Computed values

Task: estimate the rev-vdW-DF2//r²SCAN+rVV10 result for the etch step (*CH2)2(*O)SiF + HF(g) + HF(g) → (*CH2)(*O)SiF2 + *CH3 + HF(g) (HF breaking the Si-C back bond, with a second HF as the proton's relay; CH2 in place of two of the site's O neighbours) on α-cristobalite SiO2(101) with 4.9 single Si-OH groups per nm² (surface unit cell of 1.63 nm²) (remark: not checked against measurements).
Answer: E_coads of both molecules before reaction (negative if bound) -1.15 eV, net reaction energy including product desorption, relative to the separated reactants -0.81 eV, reaction energy to the adsorbed products, referenced to the separated reactants, excluding desorption -1.16 eV and desorption energy (E_des) of the gas-phase product 0.35 eV